Task: estimate the DFT-r2SCAN result for HgZn5S5Se (No. 156).
Answer: theoretical density 5.037 g/cm^3, mean distance to the closest neighbouring atom 2.358 angstrom, cell parameter a 3.891 angstrom, cell length c 19.28 angstrom and mean distance between the mercury site and the 4 closest atoms 2.521 angstrom

Q: What does r2SCAN+rVV10 give for Li2ReBr2Cl4 (No. 2) (remark: not the ground state)?
A: The theoretical density is 4.061 g/cm^3, the mean distance to the closest neighbouring atom is 2.434 angstrom, the cell parameter a is 6.286 angstrom, the lattice constant b is 6.316 angstrom, the cell length c is 6.823 angstrom and the mean separation ⟨d⟩ between chlorine and its 3 closest neighbors is 2.478 angstrom.

Task: estimate the DFT-r2SCAN result for PbGeO4 (No. 113).
Answer: theoretical density 8.263 g/cm^3, mean distance to the closest neighbouring atom 1.936 angstrom, cell parameter a 4.681 angstrom, cell length c 6.306 angstrom and mean distance between the lead site and the 6 closest atoms 2.147 angstrom

Task: estimate the DFT-r2SCAN result for La3As2O (Immm).
Answer: theoretical density 6.359 g/cm^3, mean distance to the closest neighbouring atom 2.858 angstrom, cell parameter a 4.109 angstrom, lattice constant b 5.991 angstrom, cell length c 12.36 angstrom and mean distance between the oxygen site and the 6 closest atoms 2.827 angstrom